First-principles data

1. NiMnSe2 [R3m, No. 160], ultrathin sheet, layer count 2: LDA net magnetic moment 0.8 μB/atom
2. AlIn2As3 [I-4m2, No. 119], (100)-oriented surface, 4.3 Å slab: PBE electron affinity 3.6 eV
3. claudetite (As2O3) [P21/c], sheet, 2 layers: MACE-MPA-0+D3(BJ) (machine-learned potential) cleavage energy 0.4 J/m2
4. iron arsenic sulfide (FeAsS) [P21/c, No. 14], (100)-oriented surface, 15.6 Å slab: PBEsol (remark: doubtful) electron affinity 4.7 eV
5. NiAl [Cmmm], Mn substituting for Ni, under +1.6% of biaxial strain in the (110) plane, 25% Mn: SCAN density of states within about 0.4 eV of the Fermi level 0.328 states/eV per atom
6. Pa [Fm-3m], La substituting for Pa, 1 in 27: r2SCAN lattice constant a 4.660 Å, mean distance from the doped site to its 12 nearest neighbours 3.306 Å, change in volume per atom 0.580 %
7. 2H-tungsten diselenide, neutral W vacancy defect, 24 atoms per supercell: LDA (remark: doubtful: the moment doesn't fit the electron count, so bands are partly filled on this k-mesh) net spin moment of the cell 0.722 μB, largest spin moment on one atom 0.073 μB
8. ZnHgMg2O4 [Amm2, No. 38], neutral Zn vacancy defect, vs. pure elements, 32 atoms/cell: r²SCAN+rVV10 (remark: doubtful: it includes the strain energy of another functional's geometry) formation energy 6.0 eV
9. ordered Sn0.5Si0.5C [R3m, No. 160]: GLLB-SC mean electron effective mass 0.33 m_e
10. Li21AlGa13 [R3]: PBEsol lattice constant a 11.50 Å, lattice constant c 13.82 Å
11. AlTlBr4 [C2/m, No. 12], ultrathin sheet, layer count 2: rev-vdW-DF2 mean electron effective mass 0.57 m_e
12. SnTiBa2O6 [Fm-3m, No. 225], Sb substituting for Sn, 1/4 substitution: r²SCAN+rVV10 calculated widest gap near the Fermi level 1.540 eV, calculated gap between filled and empty levels 0.000 eV
13. Fe2BaPAs [I4mm, No. 107], (100)-oriented surface, 7.7 Å slab: PBEsol (remark: doubtful) surface energy 1.6 J/m2
14. RuIr [R-3m], (11-20) surface, 5.4 Å film: revPBE density of states within about 0.2 eV of the Fermi level 1.268 states/eV per atom
15. NiPt2CoSi2 [R3m, No. 160], (11-20)-oriented surface, 7.7 Å slab: LDA (remark: doubtful: it includes the strain energy of another functional's geometry) surface energy 2.4 J/m2
16. diamond cubic Si [Fd-3m], (001) surface, 21.7 Å film, hydrogen-capped: PW91 electron affinity 4.0 eV